Calculated properties

Calculations on a neutral germanium-on-platinum antisite defect (5-fold site) in La2Pt3InGe4 (P-4m2) (30-atom cell) with PBEsol yield an electronic density of states near the Fermi level (within about 0.4 eV) of 0.302 states/eV per atom.
Calculations on ScMnS2 (P4/mmm) with r2SCAN yield an electronic density of states near the Fermi level (within about 0.4 eV) of 0.379 states/eV per atom, an electron spin polarization in an energy window around E_F of -48.68 %, a polycrystalline shear modulus in the Voigt-Reuss-Hill approximation of 48.47 GPa, an E_VRH of 124.1 GPa, a maximum spin magnetic moment on a single atom of 4.283 μ_B and an E_mix (ref. ScS and MnS, both Fm-3m) of -8.759 meV atom⁻¹.
Calculations on Ge7Si5C2 (R3m) with PBEsol yield an electronic density of states near the Fermi level (within about 0.4 eV) of 0.121 states/eV per atom.
Calculations on Sr4Ni2Pt6Si7Ge (I-42m) with HSE06 (remark: doubtful: the cells may differ in a second way, such as a distortion that only some of them made, so their differences needn't come from the stated change) yield an electronic density of states near the Fermi level (within about 0.4 eV) of 0.394 states/eV per atom.
Calculations on beryllium replacing germanium in Hf2Ge (I4/mcm) (25% Be) with LDA (VWN) yield an electronic density of states near the Fermi level (within about 0.4 eV) of 0.778 states/eV per atom.
With SOGGA, we obtain for palladium replacing silver (4-fold site) in Sr2Ag3InBi4 (C222) (1 in 9) an electronic density of states near the Fermi level (within about 0.4 eV) of 0.325 states/eV per atom.
With r2SCAN+rVV10, we obtain for arsenic replacing selenium (site 3 of 4) in Ta3ReSe8 (Imm2) (6.25% As) (remark: doubtful: the cells may differ in a second way, such as a distortion that only some of them made, so their differences needn't come from the stated change) an electronic density of states near the Fermi level (within about 0.4 eV) of 0.349 states/eV per atom.
Calculations on cobalt replacing arsenic in Cu3AsS4 (P-43m) (1 in 4) with OFR2 yield an electronic density of states near the Fermi level (within about 0.4 eV) of 0.473 states/eV per atom.
With r2SCAN+D3(BJ)-ATM, we obtain for Ta2MoWSi2C6 (Cm) an electronic density of states near the Fermi level (within about 0.4 eV) of 0.382 states/eV per atom.
Calculations on ScNi2Ge3 (I4/mmm) with r2SCAN yield an electronic density of states near the Fermi level (within about 0.4 eV) of 0.487 states/eV per atom.
Calculations on a neutral vacant zirconium site in Zr6AgIn (Pm-3) (32-atom cell) with LDA yield an electronic density of states near the Fermi level (within about 0.4 eV) of 1.105 states/eV per atom.
Calculations on the B8 AlP (11-20) surface (5.4 Å film) with PBEsol yield an electronic density of states near the Fermi level (within about 0.4 eV) of 0.353 states/eV per atom.
Calculations on lanthanum replacing strontium in Sr2TiAlO6 (Fm-3m) (1 in 8) with v2-sregTM yield an electronic density of states near the Fermi level (within about 0.4 eV) of 0.397 states/eV per atom.
With r2SCAN+SOC, we obtain for Ba3Zn4Ga2 (C2/m) an electronic density of states near the Fermi level (within about 0.4 eV) of 0.820 states/eV per atom.
With r2SCAN+SOC, we obtain for a neutral gold-on-indium antisite defect in CaAu2In (Fm-3m) (32-atom cell) an electronic density of states near the Fermi level (within about 0.4 eV) of 0.345 states/eV per atom.
With LDA, we obtain for tantalum replacing strontium in SrYZn2Ga2 (C2/m) (1 in 4) an electronic density of states near the Fermi level (within about 0.4 eV) of 0.383 states/eV per atom.